Calculated properties

ordered Hg0.375Zn0.625S0.625Se0.375 (P3m1), -2.4% biaxial strain in the (0001) plane / HSE06 / calculated band gap: 0.55 eV
Mo5V3 (P4/mmm) / HSE12s+SOC / calculated band gap: 0.00 eV
rocksalt BaO (Fm-3m) / HSE06 / calculated band gap: 3.30 eV [expt.: band gap 4.2 eV (single crystal)]
ordered MgAu2Se2.5S1.5 (P1) / HSE06 / calculated band gap: 0.98 eV
ordered In0.75Al0.25P0.25Sb0.75 (P3m1), on the lattice of In3AlPAs3 / PBEsol / calculated band gap: 0.00 eV
Co2LuLaSi2 (Imma), +2.4% uniaxial strain along [100] / TM / calculated band gap: 0.00 eV
As4O2Se3S (P1) / HISS / calculated band gap: 1.20 eV
Nb4Rh4Sn3Sb (P-43m), +0.5% biaxial strain in the (111) plane / r²SCAN+SOC / calculated band gap: 0.00 eV
HgSe (P3221), -1.5% uniaxial strain along [1-100] / MGGAC / calculated band gap: 1.92 eV [expt.: unstrained HgSe (F-43m): band gap 0.0 eV (zero-gap material)]
ordered CdSnAsP0.5Sb0.5 (C2) / r²SCAN (remark: doubtful: the gap is so narrow that the bands may be crossed or inverted) / calculated band gap: 0.05 eV
GaLiSSe (I2_12_12_1) / M11-L / calculated band gap: 2.80 eV
Ga3SbNAs3 (Amm2) / PBEsol / calculated band gap: 0.00 eV
Al4Ti5La (P4/mmm) / HISS / calculated band gap: 0.00 eV
ordered In0.5Ga0.5P0.25As0.75 (R3m), +1% biaxial strain in the (10-10) plane / HSE06 / calculated band gap: 0.43 eV
Gd2Si2O7 (C2/m), +0.75% biaxial strain in the (100) plane / PBEsol / calculated band gap: 3.43 eV
AsTe2 (P-3m1) / HSEsol+SOC / calculated band gap: 0.00 eV